- a free-standing (001) film of 6 cation layers cut from antipolar orthorhombic (Pbca) ZrO2, indexed on a 10.1 × 5.3 × 5.1 Å cell, with 2 H2O taken up on each face per 53 Å² cell: r2SCAN+rVV10 (remark: not checked against measurements; the bare film is only metastable; sensitive to the arrangement of H) ΔIP vs. bare film (bulk VBM reference, mean of both surfaces) -0.76 eV
- a free-standing (101) film of 5 cation layers cut from tetragonal (P42/nmc) Hf0.5Zr0.5O2, indexed on a 3.6 × 3.6 × 5.2 Å cell, Hf and Zr in alternate planes, with 4 HF taken up on each face per 45 Å² cell: one-shot HSE06 on r2SCAN+rVV10 orbitals and geometries (remark: not checked against measurements; the bare film is only metastable; it may have no barrier to the lower form; sensitive to the arrangement of H; only metastable) ΔIP vs. bare film (bulk VBM reference, mean of both surfaces) -0.73 eV
- a free-standing (111) film of 10 cation layers cut from polar orthorhombic (Pca21) HfO2, polar axis c, with 4 H2O taken up on each face and 1 × (H⁺ taken off on the positive face and H⁺ added on the negative face) per 45 Å² cell: one-shot HSE06 on r2SCAN+rVV10 orbitals and geometries (remark: not checked against measurements; some molecules are loosely bound and turn easily; sensitive to the arrangement of H) ΔIP vs. bare film (bulk VBM reference, mean of both surfaces) -1.67 eV
- freestanding (110)-oriented film of rocksalt ZnO (Fm-3m, 10 cation layers thick), 2×2 in-plane cell, uptake of 3 HF per face per 51 Å²: one-shot HSE06 on r2SCAN+rVV10 orbitals and geometries (remark: not checked against measurements; sensitive to the arrangement of H) ΔIP vs. bare film (bulk VBM reference, mean of both surfaces) 0.40 eV
- free-standing θ-Al2O3(001) slab (C2/m) with 6 cation layers, hkl for a 11.8 × 2.9 × 5.6 Å cell, 2×1 in-plane cell, +2 NH3 per face per 34 Å²: one-shot HSE06 on r2SCAN+rVV10 orbitals and geometries (remark: not checked against measurements; sensitive to the arrangement of H) ΔIP vs. bare film (bulk VBM reference, mean of both surfaces) -4.00 eV